DFT results

At the r2SCAN+DMFT at 600 K with a fixed double counting, paramagnetic, with an assumed rate for phonons level, FeNi<sub>2</sub>B [Pnma] shows a resistivity at 600 K by DMFT of 119 μΩ cm and a Seebeck coefficient at 600 K by DMFT of -4.4 μV/K. At the Boltzmann equation in the hybrid HSE06 level, Ga<sub>2</sub>GeTe [I-42d] (temperature: 300) shows a mean lattice thermal conductivity at 300 K by the Boltzmann equation in HSE06 of 9.43 W/(m K), a lattice thermal conductivity in its worst direction at 300 K by the Boltzmann equation in HSE06 of 8.80 W/(m K), a ratio of the best direction's lattice thermal conductivity to the worst's at 300 K by the Boltzmann equation in HSE06 of 1.11, a mean width of the phonons, as a share of their frequency, at 300 K by the Boltzmann equation in HSE06 of 0.95 % and a share of the lattice thermal conductivity that is tunnelling between modes at 300 K by the Boltzmann equation in HSE06 of 1.47 %. According to HSE, Zn6VO4(PO4)3 [P1] has a calculated least direct gap of 4.88 eV. According to r²SCAN, TaNi<sub>9</sub>Sb<sub>2</sub> [P4/mmm] (remark: the magnetic order is undecided) has a largest atomic moment of 0.38 μB, a magnetisation of 0.00 T, a size of the spin polarisation at Fermi level of 0.00 % and a lead of parallel spins over the best other order of 0.0 meV per magnetic atom.